Computed values

| Formula | Theory | Remark | Thermochemical threshold energy at 0 K [eV] |
|---|---|---|---|
| gas-phase dissociative ionization e⁻ + Si(CH2SiMe3)(OMe)3 → Si(CH2SiMe3)(OMe)2 + OCH3⁺ (rearranged) + 2 e⁻ | PBE0-D3(BJ)//ωB97X-D3(BJ) | not checked against measurements | 12.28 |